First-principles data

Be2PN3 in Cmc21 | DD-RSH-CAM | calculated Eg^dir: 7.521 eV